DFT results

B4N3P (Cm) by evGW0@r²SCAN -> calculated direct gap Eg,dir 2.216 eV
InGa3Al2N6 (#21) by DFT-PBEsol -> longitudinal wave velocity of the polycrystalline aggregate 7.520 km/s, shear sound speed (polycrystalline) 4.179 km/s, θD^el 610.9 K